First-principles data

According to DFT-LDA, Zr3TiCo4Si4 (I4mm) (remark: doubtful: it includes the strain energy of another functional's geometry) has an energy of mixing ΔE_mix (reference states: ZrCoSi and TiCoSi, both in space group P4/nmm) of 16.59 meV atom⁻¹.